First-principles data

crystal, space group, system, theory, remark, result
single N-for-O substitution in a low-density model of amorphous InGaZnO4 at 4.75 g/cm³, -, "in place of an O atom that had three In neighbors at 2.11, 2.14 and 2.26 Å, Fermi level at the bottom of the conduction band, with 1/2 N2 and 1/2 O2 as references", HISS, "a learned potential made the glass; not checked against measurements, and a related check on crystals missed; one site in one model", ΔE_f (charge +1) 6.16 eV; ΔE_f (charge -1) 3.90 eV
P21/c monoclinic phase of Hf0.5Zr0.5O2 with La dopants at 6.25% of cation sites and charge-neutralizing O vacancies at 1.56% of sites, -, "polar-phase (001) in-plane lattice, ε_∥ = -3%, this phase in its lowest-energy epitaxial orientation, single quasirandom Hf15Zr15La2O63 supercell", r²SCAN, not checked against measurements, "one third of the trace of the static dielectric tensor at fixed strain 18.6; clamped out-of-plane static dielectric constant with the long axis normal to the film and the 2-fold axis in-plane 16.5; ε_∞ (mean) 4.74; lowest principal low-frequency permittivity at constant strain, electronic plus ionic 16.2; middle principal static relative permittivity at fixed strain 19.4; highest principal component of the static clamped-strain permittivity 20.2"
supported Bi_3 cluster on bare AlN(10-10), -, "lowest-energy isomer identified, without surface reaction", rev-vdW-DF2, the same calculation in r2SCAN+rVV10 missed its lab check, "average adatom–adatom binding energy per atom of the cluster, isolated-adatom reference (positive = attractive) 0.69 eV; energy required to detach a single atom from the cluster onto the bare surface as an isolated adatom 0.63 eV; average energy per atom needed to remove all atoms of the cluster from the surface to vacuum as free atoms 2.88 eV"
gaseous TaCl2Br3, -, name: tribromodichlorotantalum, ωB97M-V//ωB97X-D3(BJ), -, Br 4p weight in the hole orbital created by vertical ionization 97 %; RMS radius of the orbital vacated by vertical ionization 2.2 angstrom
gaseous SiF2(CH3)2, -, 10 Pa in 100 Pa of N2, unimolecular rate theory on r²SCAN-D4//PBE0-D3(BJ), the same calculation in ωB97M-V missed its lab check on main-group rates; faster routes may be missing, "log k upper limit (base 10, k in s⁻¹) for total one-step unimolecular decomposition at 100 °C -34.4; log k upper limit (base 10, k in s⁻¹) for total one-step unimolecular decomposition at 200 °C -23.2; log k upper limit (base 10, k in s⁻¹) for total one-step unimolecular decomposition at 300 °C -15.8; log k upper limit (base 10, k in s⁻¹) for total one-step unimolecular decomposition at 400 °C -10.7; T at which k_uni,max = 0.01 s⁻¹ (upper bound, all one-step unimolecular decomposition channels) 690 °C"
isolated neutral Cl–Mo diatomic system, -, most stable electronic state found, scalar-relativistic r²SCAN, -, HOMO energy at 0.25 Å -4.27 eV; HOMO energy at 0.3 Å -4.77 eV; HOMO energy at 0.35 Å -5.02 eV; HOMO energy at 0.4 Å -4.35 eV; HOMO energy at 0.45 Å -4.30 eV; HOMO energy at 0.5 Å -4.50 eV
the gas-phase dissociative ionization e⁻ + RuOCl3 → RuCl3 + O⁺ + 2 e⁻, -, -, B2GP-PLYP-D3(BJ)//ωB97X-D3(BJ), not checked against measurements, thermochemical threshold E_th(0 K) 18.23 eV
the gas-phase dissociative electron attachment e⁻ + CrOCl4 → CrCl4⁻ + O, -, -, PBE0-D3(BJ)//ωB97X-D3(BJ), not checked against measurements, thermochemical threshold E_th(0 K) -2.08 eV
Si2Cl6 adsorbed on Si-terminated Mo3Si(110), -, -, rev-vdW-DF2, this method missed its lab check, "adsorption energy E_ads (negative = bound) -0.66 eV; energy of formation from HCl(g), SiH4(g) and H2(g) -5.40 eV"
formation of Ru* and PF3* from Ru(PF3)* on Ru(0001) precovered with 5.9 × 10¹⁴ P atoms/cm², -, surface cell area 1.02 nm², optB88-vdW//rev-vdW-DF2, "the same calculation in rev-vdW-DF2 missed its lab check on clean surfaces' barriers; the surface itself rearranges; the barrier may be too low, as DFT didn't follow the whole path; the clean surface's value is doubtful", "transition-state destabilisation relative to the clean surface, both energies referenced to the gas (positive = less stable) 0.13 eV"
tetragonal lead(II) titanate, -, point defect Zr_{Pb}, DD-RSH-CAM, -, full width at half maximum of the emission band at 300 K for hole capture at charge +1 0.72 eV
gas-phase dissociative electron attachment e⁻ + Hf(NH2)3(NMe2) → Hf(NH2)3⁻ + NMe2, -, -, PBE0-D3(BJ)//ωB97X-D3(BJ), not checked against measurements, thermochemical threshold E_th(0 K) 3.72 eV
Al cluster with 3 atoms on Ir(111), -, "lowest-energy isomer identified, without surface reaction", RPBE, the same calculation in r2SCAN+rVV10 missed its lab check, "average adatom–adatom binding energy per atom of the cluster, isolated-adatom reference (positive = attractive) 0.17 eV; energy required to detach a single atom from the cluster onto the bare surface as an isolated adatom 0.43 eV; ΔE per atom relative to bulk metal -0.96 eV; average energy per atom needed to remove all atoms of the cluster from the surface to vacuum as free atoms 4.11 eV"
HfZrO4, Pc, "C on O's site next to a vacancy of O, polar orthorhombic phase, Hf and Zr in alternate (001) planes, charge +1, spin 1/2, on the O site with 2 Hf and 2 Zr at a mean 2.19 Å and the O site with 2 Hf and 2 Zr at a mean 2.19 Å, about C1 symmetry, nucleus: O with 2 Hf at 2.04 to 2.13 Å and 1 Zr at 2.14 Å, 2.84 Å from the atom with the most spin", HSE, this charge is never the stable one, smallest-magnitude principal value of the ¹⁷O hyperfine tensor -3.26 MHz; ¹⁷O principal hyperfine coupling constant (middle by magnitude) -3.40 MHz; ¹⁷O principal hyperfine coupling constant (largest in magnitude) -20.1 MHz; core contribution to the ¹⁷O Fermi contact term 4.43 MHz
isolated neutral Ge–Br diatomic system, -, "head-on approach along the lowest potential curve found, at the stated c.m. energy", scalar-relativistic CCSD(T), not checked against measurements, r_min at 1000 eV 0.603 angstrom
amorphous SiO2 with a surface OH concentration of 4.1 per nm², -, "reaction O-H* + (O)2GaMe* → (O)3Ga* + CH4 (later ligand exchange; following O-H* + GaMe3 → O-GaMe2* + CH4 and then O-H* + O-GaMe2* → (O)2GaMe* + CH4; the grafted Ga is bonded to two O of the surface), 1.45 nm² surface cell", transition-state theory on r²SCAN+rVV10, this method missed its lab check on barriers; may be largely strain; one patch of a glass that a learned potential made, log10 k (k in s⁻¹) at 100 °C -16.8; log10 k (k in s⁻¹) at 200 °C -10.7; log10 k (k in s⁻¹) at 300 °C -6.7; log10 k (k in s⁻¹) at 400 °C -3.9
Cu(dmap)2 adsorbed on Al-terminated θ-CuAl2(001) precovered with 21.9 Cu per nm², -, "1.83 nm² cell, dmap: 1-dimethylamino-2-propoxide", r²SCAN+rVV10//rev-vdW-DF2, the same calculation in rev-vdW-DF2 missed its lab check on clean surfaces; the surface itself rearranges; a bond is so stretched that an adsorbate may be little more than its pieces; the layer has a lower arrangement that the search missed; the layer is metastable; it binds differently on the clean surface, adsorption energy difference from the bare surface (positive if weaker) -0.17 eV
TiN(001)/a-ZrO2/TiN(001) (+5.2 O/nm²), -, Ti atom (bonded to 1 O at 1.83 Å and 5 N at 2.12 to 2.33 Å; in the electrode's outer plane) in a stack, r²SCAN ΔSCF, atoms' shifts narrowly missed their lab check; one small model of the interface, Ti 2p3/2 core-level binding energy referenced to E_F and calibrated against one experimental peak 456.08 eV; ΔE_B(Ti 2p) relative to the mean line inside the electrode 1.00 eV
bare TiN(100) surface, -, "C atom (bonded to 3 H and O) of intact adsorbed MeOH, surface concentration Γ = 0.86 nm⁻²", r²SCAN+rVV10, -, d_C-H 1.09 angstrom; d_C-O 1.43 angstrom; height z (z = 0 at the top heavy atom of the adsorbate-free surface) 3.0 angstrom
rock salt AlN with Mg on 16.7% of the cation sites and Hf on 16.7% of the cation sites, -, "stress-free, one quasi-random Al32Mg8Hf8N48 cell", HSE06 on r²SCAN+rVV10 geometries, the same calculation in r2SCAN+rVV10 missed its lab check, energy relative to the wurtzite-type (B4) structure 121.4 meV per formula unit
titanium, #194, "under (10-10)[-12-10] shear, all other stress components relaxed", r²SCAN, "in r2SCAN the structure is unstable, or nearly so, even before it's strained; sensitive to the electronic smearing", true shear stress at a shear strain of 12.2% 3.85 GPa; true shear stress at a shear strain of 14% 3.55 GPa
Si5H12 adsorbed on bare Cu(111), -, "coverage 1.14 per nm², intact", r²SCAN+rVV10, "partly dissociated, with a bond stretched by over 18%; at best metastable, as a reacted form is lower in r2SCAN+rVV10", "slab deformation energy 0.18 eV; E_def(adsorbate) 4.69 eV; interaction term of the adsorption energy, with adsorbate and surface in their deformed geometries -7.67 eV; ΔE_c,nl on adsorption (nonlocal dispersion term) -0.94 eV"
gaseous TiCpF3⁺, -, "doublet, cation of: (cyclopentadienyl)trifluorotitanium", ωB97X-D3(BJ), -, shortest centre–ligand Ti–C bond distance 2.434 angstrom; longest centre–ligand distance r_max(Ti–C) 2.507 angstrom; Ti–F distance (center to ligand) 1.729 angstrom; minimum Cp–Ti–F angle 108 °; greatest angle between the Ti–Cp and Ti–F vectors 115 °; narrowest F–Ti–F angle 107 °
polar-oriented GaN with Si3N4 overlayers, -, N atom (bonded to 3 Si at 1.72 to 1.75 Å; 3.2 Å from the defect's centre; 3.3 Å into the amorphous Si3N4 from the interface at the Ga face (0001) of GaN) at an N vacancy (charge +1; 3.7 Å into the amorphous Si3N4 from the interface at the Ga face (0001) of GaN) in a stack, r²SCAN ΔSCF on HSE06 geometries, atoms' shifts narrowly missed their lab check; one small model of the interface; includes a wider rearrangement of the stack, N 1s BE shift vs. the same atom without the defect -0.05 eV
a free-standing (111) film of 5 cation layers cut from polar orthorhombic (Pca21) HfO2, -, "polar axis c, with 1 HF taken up on each face per 45 Å² cell", one-shot HSE06 on r²SCAN+rVV10 orbitals and geometries, not checked against measurements; includes the effect of the field from its faces' net charge, "surface excess energy per unit area relative to the parent crystal and gaseous HF at 0 K, averaged over both sides 0.630 J m-2; relative energy ΔE taking the bulk m-phase (P21/c) and isolated HF at 0 K as zero 248.5 meV per cation; mean HF uptake energy per molecule, relative to the adsorbate-free film (negative if downhill) -2.037 eV"
pre-reaction complex of the gas-phase ligand exchange Al(CH3)2Cl + SiH2Cl2 → AlH(CH3)Cl + SiHCl2CH3, -, spin multiplicity 1, ωB97X-D3(BJ), -, Al–C distance (bond broken in the reaction) 1.94 angstrom; Mayer bond order of the Al–C bond broken in the reaction 1.10; Si–H distance (bond broken in the reaction) 1.47 angstrom; Mayer bond order of the Si–H bond broken in the reaction 0.95; distance between the Al and H atoms that become bonded in the reaction 3.44 angstrom; Mayer bond order of the Al–H bond formed in the reaction 0.00
diamond cubic Si, Fd-3m, "Bi on Si's site next to a vacancy of Si, net spin 2 μB at charge +1 and 1 μB at charge 0", HISS, "the spin is unsure; may be a broken-symmetry spin state; such barriers missed their lab check, and real ones can be far lower", Marcus barrier height for hole trapping at the defect with charge 0 0.06 eV
SiH3SiH2SiH2 adsorbed on Si-terminated tetragonal WSi2(112), -, -, r²SCAN+rVV10//rev-vdW-DF2, the same calculation in rev-vdW-DF2 missed its lab check, formation energy ΔE_f with respect to gaseous SiH4 and H2 -1.11 eV
elementary step BHF2* + * → BF2* + H* on W(110), -, -, RPBE//rev-vdW-DF2, not checked against measurements, "reaction energy relative to isolated adsorbed species, without coadsorbate interactions -0.10 eV"
amorphous phase of GeO2, -, "reaction Ge-O + H2 → Ge-H + H-O of one molecule with one Ge-O bond, one site chosen for a low-lying TS, d(Ge–O) = 1.77 Å, ∠Ge–O–Ge = 116°, 4 O on the attacked Ge, 2 Ge on the leaving O", r²SCAN+rVV10, this method missed its lab check on reaction energies; a learned potential made the glass; reducing the cations instead may be far more favourable, reaction energy relative to the gas-phase molecule and the pristine glass (negative = exothermic) -0.15 eV
amorphous gallium-zinc oxide (1:1 Ga:Zn), -, "O atom (bonded to 1 Ga and 2 Zn; 3.19 Å from the defect) at interstitial H (charge +1; as a hydroxyl; nearest metals Zn at 2.4 Å, Zn at 2.4 Å, Zn at 2.5 Å, Ga at 2.6 Å and Ga at 2.7 Å)", r²SCAN, "not checked against measurements; a learned potential made the glass; includes a lasting rearrangement of the glass; without the cell's charged background, about 0.2 eV higher per unit of positive charge; with the core hole its sign may differ", initial-state O 1s core-level shift (CLS) from the mean O binding energy in the defect-free film -0.44 eV; initial-state chemical shift of the O 1s XPS binding energy from the same atom's defect-free value -0.03 eV
bare Si0.5Ge0.5(100) in the p(2×2) buckled-dimer reconstruction, -, "reaction SiCl4 → SiCl3* + Cl*, 1.22 nm² supercell", optB88-vdW//r²SCAN+rVV10, r2SCAN+rVV10 missed its lab check on barriers; a lower path may exist; one random arrangement of the alloy; the saddle covers only part of the step, activation barrier relative to the adsorbed state 0.43 eV; apparent activation energy relative to the separated reactants -0.13 eV